Calculated properties

## Cs₃Rb₃AlF₈ (cesium rubidium aluminum fluoride) in R3̄m
DFT-r2SCAN results
mean Bader atomic volume of cesium: 38.5 Å^3
mean Bader atomic volume of rubidium: 29.1 Å^3
mean Bader atomic volume of aluminum: 3.1 Å^3
mean Bader atomic volume of fluorine: 16.4 Å^3

## Gd₃Co₁₁B₄ (gadolinium cobalt boride) in P6/mmm
DFT-r2SCAN results
mean Bader atomic volume of gadolinium: 15.5 Å^3
mean Bader atomic volume of cobalt: 12.2 Å^3
mean Bader atomic volume of boron: 8.4 Å^3